Computed values

Mg2VO3 (I4/mmm)
functional: r²SCAN+U
formation energy from the elements: -2.73 eV atom⁻¹

AuZnGa (F-43m, no. 216)
functional: the bands' velocities (r²SCAN, with PBEsol's spin-orbit correction)
bare plasma frequency from the r2SCAN functional, after any correction for spin-orbit effects: 8.58 eV

Sc8C3OS4 (R-3m), (01-12) surface
functional: DFT (r2SCAN)
γ_surf: 0.95 J/m²

Zr5BN4 (I4/m)
functional: DFT (r2SCAN)
magnetic moment: 0.00 Bohr magnetons per atom

NaMgSb (P4/nmm, no. 129)
functional: G0W0@r²SCAN (with r²SCAN's spin-orbit coupling added)
calculated direct bandgap E_g,dir (G0W0 with SOC): 1.98 eV
calculated G0W0+SOC direct–fundamental gap difference: 0.13 eV

Y2FeAl3 (R-3m)
functional: DFT (r2SCAN)
atomic volume: 19.4 Å³ per atom

cubic sodium tetraselenoantimonate
functional: strained cells' levels (r²SCAN, without spin-orbit coupling)
electron deformation potential: 0.8 eV

indium antimony telluride (I4/mmm, no. 139)
functional: r²SCAN+rVV10
ρ: 6.93 g/cm³
energy relative to competing phases: 51 meV per atom
cohesion energy: 2.93 eV atom⁻¹
total DOS at the Fermi energy: 0.29 per eV per atom

MgSnSb2 (I-42d, no. 122)
functional: strained cells' levels (r²SCAN, without spin-orbit coupling)
valence-band deformation potential: 1.8 eV

MnGa4O8 (C2/m, no. 12)
functional: hybrid DFT (HSE06)
calculated E_g^dir: 3.54 eV

Zr4CoGa (P4/mcc, no. 124)
functional: DFT (r2SCAN)
formation energy from the elements: -0.32 eV atom⁻¹

scandium monosilicate (C2/c, no. 15)
functional: DD-r²SCANH
calculated electronic band gap: 8.04 eV

Sb2TeSe2 (R3m, no. 160), temperature: 300
functional: HSE06+D3
κ_L,c (300 K, BTE, HSE06): 0.85 W/mK

BaPdGa (P2_13, no. 198)
functional: DFT (r2SCAN)
atomic volume: 27.3 Å³ per atom

Sc2(CN2)3 (R-3c)
functional: DFT (r2SCAN)
ρ: 2.35 g/cm³
energy relative to competing phases: -67 meV per atom
cohesion energy: 6.28 eV atom⁻¹

La2C (10-17) (R-3m, no. 166)
functional: DFT (r2SCAN)
work function Φ: 2.38 eV